DFT results

DFT-r2SCAN gives Al4Ag7Mg (space group P-3m1) an abs. cross section per particle volume (small sphere in water, 400–700 nm) of 12 μm²/μm³ and an abs. cross section per particle volume (small sphere in water, 700–1350 nm) of 5.8 μm²/μm³.
DFT-r2SCAN predicts that AuPtPd2 (space group R3m) has an abs. cross section per particle volume (small sphere in water, 400–700 nm) of 16 μm²/μm³ and an abs. cross section per particle volume (small sphere in water, 700–1350 nm) of 3.5 μm²/μm³.
DFT-r2SCAN gives RhMg2 (space group Pnma) an abs. cross section per particle volume (small sphere in water, 400–700 nm) of 22 μm²/μm³ and an abs. cross section per particle volume (small sphere in water, 700–1350 nm) of 5.0 μm²/μm³.
r2SCAN+rVV10 gives RhAc2Cl (space group R-3m) an abs. cross section per particle volume (small sphere in water, 400–700 nm) of 18 μm²/μm³ and an abs. cross section per particle volume (small sphere in water, 700–1350 nm) of 8.3 μm²/μm³.
r2SCAN+rVV10 predicts that MgLa2As2 (space group P4/mbm) has an abs. cross section per particle volume (small sphere in water, 400–700 nm) of 12 μm²/μm³ and an abs. cross section per particle volume (small sphere in water, 700–1350 nm) of 2.8 μm²/μm³.
DFT-r2SCAN predicts that Pd4Zr3Hf (space group Pm) has an abs. cross section per particle volume (small sphere in water, 400–700 nm) of 18 μm²/μm³ and an abs. cross section per particle volume (small sphere in water, 700–1350 nm) of 5.3 μm²/μm³.
DFT-r2SCAN predicts that ZnPdSr (space group P-6m2) has an abs. cross section per particle volume (small sphere in water, 400–700 nm) of 28 μm²/μm³ and an abs. cross section per particle volume (small sphere in water, 700–1350 nm) of 9.5 μm²/μm³.
DFT-r2SCAN gives PtScLa (space group P4/nmm) an abs. cross section per particle volume (small sphere in water, 400–700 nm) of 21 μm²/μm³ and an abs. cross section per particle volume (small sphere in water, 700–1350 nm) of 6.2 μm²/μm³.
DFT-r2SCAN gives In3Pt4YSr2 (space group P-4m2) an abs. cross section per particle volume (small sphere in water, 400–700 nm) of 26 μm²/μm³ and an abs. cross section per particle volume (small sphere in water, 700–1350 nm) of 6.5 μm²/μm³.
DFT-r2SCAN predicts that Ag3Pd2Ba (space group P6/mmm) has an abs. cross section per particle volume (small sphere in water, 400–700 nm) of 24 μm²/μm³ and an abs. cross section per particle volume (small sphere in water, 700–1350 nm) of 7.3 μm²/μm³.
DFT-r2SCAN predicts that Sc4Ga2O (space group P21/m) has an abs. cross section per particle volume (small sphere in water, 400–700 nm) of 21 μm²/μm³ and an abs. cross section per particle volume (small sphere in water, 700–1350 nm) of 5.2 μm²/μm³.
DFT-r2SCAN predicts that Ni9PdAl2 (space group P4/mmm) has an abs. cross section per particle volume (small sphere in water, 400–700 nm) of 17 μm²/μm³ and an abs. cross section per particle volume (small sphere in water, 700–1350 nm) of 3.7 μm²/μm³.
DFT-r2SCAN predicts that Pt7ScCa2As3 (space group I-4m2) has an abs. cross section per particle volume (small sphere in water, 400–700 nm) of 16 μm²/μm³ and an abs. cross section per particle volume (small sphere in water, 700–1350 nm) of 3.9 μm²/μm³.
DFT-r2SCAN predicts that AuCu3Sr2As4 (space group P-4m2) has an abs. cross section per particle volume (small sphere in water, 400–700 nm) of 16 μm²/μm³ and an abs. cross section per particle volume (small sphere in water, 700–1350 nm) of 11 μm²/μm³.
DFT-r2SCAN gives Pt2DySi2 (space group P4/nmm) an abs. cross section per particle volume (small sphere in water, 400–700 nm) of 20 μm²/μm³ and an abs. cross section per particle volume (small sphere in water, 700–1350 nm) of 7.8 μm²/μm³.
DFT-r2SCAN predicts that CoMoP (space group P-62m) has an abs. cross section per particle volume (small sphere in water, 400–700 nm) of 11 μm²/μm³ and an abs. cross section per particle volume (small sphere in water, 700–1350 nm) of 3.8 μm²/μm³.